Simulation summary

- the reaction Me-amd* + CH3OH* → HMe-amd* + CH3O* on Ru(0001), HMe-amd: N,N'-dimethylacetamidine, Me-amd: N,N'-dimethylacetamidinate: RPBE//rev-vdW-DF2 activation energy E<sub>a</sub> (reference: reactants adsorbed separately) 0.43 eV
- the reaction CH3C(O)CC(CH3)O* + O* → CH3C(O)CC(CH2)O* + OH* on Ir(211): rev-vdW-DF2 (remark: this method missed its lab check) activation energy E<sub>a</sub> (reference: reactants adsorbed separately) 1.48 eV
- reaction NH<sub>3</sub>* + Cl* → NH<sub>2</sub>* + HCl* on Al-terminated θ-CuAl<sub>2</sub>(001): RPBE//rev-vdW-DF2 (remark: a lower minimum lies just before the saddle) activation energy E<sub>a</sub> (reference: reactants adsorbed separately) 1.65 eV
- the reaction RuHCl(CO)3* + H* → RuCl(CO)3* + H2* on Al-terminated RuAl(100): r2SCAN+rVV10//rev-vdW-DF2 (remark: the same calculation in rev-vdW-DF2 missed its lab check) activation energy E<sub>a</sub> (reference: reactants adsorbed separately) 0.98 eV
- reaction of adsorbed H<sub>2</sub> with adsorbed F to form adsorbed HF and adsorbed H on molybdenum (321): RPBE//rev-vdW-DF2 activation energy E<sub>a</sub> (reference: reactants adsorbed separately) 1.31 eV
- the reaction cyclo[CCH(O)CH2CH2CCHCH2CH]* + O* → cyclo[CCH(O)CH2CH2CCHCHCH]* + OH* on Rh(211): optB88-vdW//rev-vdW-DF2 (remark: the same calculation in rev-vdW-DF2 missed its lab check) activation energy E<sub>a</sub> (reference: reactants adsorbed separately) 1.47 eV
- reaction TiI4* + Al* → TiI3* + AlI* on Al-terminated γ-TiAl(110): r2SCAN+rVV10//rev-vdW-DF2 (remark: the same calculation in rev-vdW-DF2 missed its lab check; the energy of spin polarization is rev-vdW-DF2's; an adsorbed state has a lower form, perhaps behind a barrier; DFT didn't follow the whole path; the slab's lower magnetic state isn't used) activation energy E<sub>a</sub> (reference: reactants adsorbed separately) 0.06 eV
- the reaction CHCHCHCHCC* + O* → CCHCHCHCC* + OH* on Cu(111): r2SCAN+rVV10//rev-vdW-DF2 (remark: the same calculation in rev-vdW-DF2 missed its lab check) activation energy E<sub>a</sub> (reference: reactants adsorbed separately) 0.97 eV
- conversion of adsorbed AlH(CH<sub>3</sub>)<sub>2</sub>Cl and adsorbed Rh(CO)<sub>2</sub> into adsorbed Rh(CH<sub>3</sub>)(CO)<sub>2</sub> and adsorbed AlH(CH<sub>3</sub>)Cl on Al/Rh-terminated RhAl(110): RPBE//rev-vdW-DF2 (remark: a bond is so stretched that an adsorbate may be little more than its pieces; the barrier may be far too high, as the path may not begin at the reactant's lowest pose) activation energy E<sub>a</sub> (reference: reactants adsorbed separately) 1.34 eV
- elementary step TiI<sub>2</sub>(ads) + H(ads) → TiI(ads) + HI(ads) on the Al-terminated (110) surface of Al<sub>3</sub>Ti: optB88-vdW//rev-vdW-DF2 (remark: the same calculation in rev-vdW-DF2 missed its lab check; only an estimate, as no saddle converged) activation energy E<sub>a</sub> (reference: reactants adsorbed separately) 2.02 eV
- reaction Ni(tmeda)Cl2* + H* → Ni(tmeda)Cl* + HCl* on Ni/Si-terminated NiSi(111), tmeda: tetramethylethylenediamine: optB88-vdW//rev-vdW-DF2 (remark: the same calculation in rev-vdW-DF2 missed its lab check; only an estimate, as no saddle converged; further bonds break past the saddle) activation energy E<sub>a</sub> (reference: reactants adsorbed separately) 1.19 eV
- surface step AlCl3* + CoCl2* → AlCl4* + CoCl* on the Al/Co-terminated (110) face of CoAl: RPBE//rev-vdW-DF2 (remark: may include the slab's own magnetism; only an estimate, as no saddle converged) activation energy E<sub>a</sub> (reference: reactants adsorbed separately) 1.08 eV
- Ni(tmeda)Cl<sub>2</sub>* + Al(C<sub>2</sub>H<sub>5</sub>)<sub>3</sub>* → Ni(tmeda)Cl* + Al(C<sub>2</sub>H<sub>5</sub>)<sub>3</sub>Cl* on the Al/Ni-terminated NiAl(110) surface, tmeda: tetramethylethylenediamine: rev-vdW-DF2 (remark: this method missed its lab check; only an estimate, as no saddle converged; further bonds break past the saddle) activation energy E<sub>a</sub> (reference: reactants adsorbed separately) 0.47 eV
- surface reaction CH<sub>2</sub>CHCH<sub>2</sub>(ads) + O(ads) → CH<sub>2</sub>CHCH(ads) + OH(ads) on Co(0001): r2SCAN+rVV10//rev-vdW-DF2 (remark: the same calculation in rev-vdW-DF2 missed its lab check) activation energy E<sub>a</sub> (reference: reactants adsorbed separately) 1.03 eV
- surface reaction W(CH<sub>3</sub>)<sub>2</sub>(ads) + O(ads) → W(CH<sub>2</sub>)(CH<sub>3</sub>)(ads) + OH(ads) on W(110): rev-vdW-DF2 (remark: this method missed its lab check) activation energy E<sub>a</sub> (reference: reactants adsorbed separately) 1.35 eV